Simulation summary

Q: What does DD-PBE0 on HSE06 geometries give for a defect pair of the Li interstitial and Ca replacing Hf in baddeleyite-type hafnium(IV) oxide (charge 0, spin 1/2, about C1 symmetry, nucleus: Hf with 7 O at 2.04 to 2.24 Å, 3.43 Å from the atom with the most spin) (remark: this charge is never the stable one; the isotropic part lacks core polarization)?
A: The A_iso(¹⁷⁷Hf) is -8.91 MHz and the dipolar ¹⁷⁷Hf hyperfine coupling constant T (A∥ = a_iso + 2T) is 0.38 MHz.